DFT results

1. Sc4SbS3 (space group P63/mmc), neutral Sc vacancy (next to 6 S), 48-atom cell, from the pure elements: r²SCAN defect formation enthalpy ΔHf 1.17 eV
2. ZnB₂CrO₆ (space group R3̄, rhombohedral), neutral V_B defect, 40-atom cell, μi = μi(pure element): r²SCAN defect formation enthalpy ΔHf 6.53 eV